According to r²SCAN+rVV10, a surface O atom (bonded to 2 Si; 4.0 Å below the adsorbate-free surface's top heavy atom) beside reacted Hf(OiPr)4 (split into C9H21HfO3 (on O) and C3H7O (on Si)) on amorphous SiO2 bearing 4.1 silicon-bound CH3 groups per square nanometer (surface coverage 0.34 nm⁻²) (remark: one small patch, and a learned potential made the glass; other products may be lower) has a smallest bond length d(O–Si) of 1.61 Å and a maximum O–Si bond length of 1.62 Å.